DFT results

[SCAN0] Mo3S3Se2Te in Cm, -0.75% biaxial strain in the (001) plane: calculated E_g = 2.1 eV
[r2SCAN+D3(BJ)-ATM] MgTiAu2Si2 in P-6m2, using the MgScAu2Si2 cell parameters: net magnetization = 0.1 μB/atom
[rev-vdW-DF2] Cd5S3Te2 in I-4m2: bulk modulus K = 46 GPa
[HSE06] L12 NbRu3: atomic volume = 14 Å3/atom
[MACE-MPA-0 (machine-learned potential)] Ga5AlP4Sb2 in Pmm2, +1.5% isotropic strain within the (001) plane: ΔE vs. the undeformed cell = 3.089 meV atom⁻¹, avg. in-plane stress (+ = tension) = 1.391 GPa
[HSE06] CaMg3Te4 in P-43m: calculated E_g = 3.2 eV
[TASK] 27R-SiC, (0001)-plane biaxial strain: +1.6%, cell clamped out of plane: calculated minimum direct band gap = 3.960 eV [observed: unstrained SiC (3C, F-43m): smallest direct gap 6.0 eV (298 K)]
[PET-OMat-S (machine-learned potential)] Ca2Co3Au in R-3m: Hill-averaged shear modulus G_H = 38.63 GPa, polycrystalline Young's modulus (Hill) = 100.4 GPa, elastic stiffness coefficient c11 = 143.0 GPa, elastic stiffness coefficient c12 = 71.28 GPa, elastic stiffness coefficient c13 = 49.44 GPa, elastic stiffness coefficient c33 = 129.2 GPa
[B3LYP] FeGa3 in P4_2/mnm: calculated E_g = 1.6 eV
[r2SCAN] Zr2CN in Pmmn: density = 6.881 g/cm³, mean nearest-neighbour distance = 2.304 Å, lattice parameter a = 3.290 Å, lattice constant b = 4.639 Å, unit-cell parameter c = 6.592 Å, mean Zr-site bond distance (CN = 6) = 2.326 Å
[HISS] FrScSe2 in R-3m: calculated E_g = 2.6 eV
[LDA] Co3Al in Fm-3m: D(E) averaged from about 0.2 eV below to about 0.2 eV above E_F = 1.410 states/eV per atom, average electron speed at the Fermi level = 1.823 10⁵ m/s, spin polarization near E_F = -65.77 %, maximum site-projected spin moment = 1.620 Bohr magnetons
[PBEsol on HSE06 bands + SOC] ZnO, strained +2.25% in shear between [0001] and [1-100]: electron mobility averaged over all directions at 300 K = 338.2 cm2/V·s [observed: unstrained ZnO (adamantine, P63mc): electron mobility 200 cm²/(V s) (300 K, Hall mobility)]
[r2SCAN] GaAl2N3 in P3m1, +1% biaxial strain in the (0001) plane: lowest optical phonon frequency at Γ (imaginary shown as negative) = 152.2 1/cm, average κ_L at 300 K = 127.2 W/(m K), in-plane (⊥ c) lattice thermal conductivity at 300 K = 151.8 W/(m K), lattice thermal conductivity κ_L along c at 300 K = 77.84 W/(m K), directionally averaged lattice thermal conductivity at 300 K without isotope scattering = 134.3 W/(m K)
[PBEsol] La4Ag3Zn in P4/mmm: E_f = -0.2 eV atom⁻¹
[PBEsol] TaMo7 in P4/mmm: D(E) averaged from about 0.2 eV below to about 0.2 eV above E_F = 0.527 states/eV per atom, Hill-averaged shear modulus G_H = 122.7 GPa, polycrystalline Young's modulus (Hill) = 319.8 GPa, elastic stiffness coefficient c11 = 428.4 GPa, elastic stiffness coefficient c12 = 216.8 GPa, elastic stiffness coefficient c13 = 170.0 GPa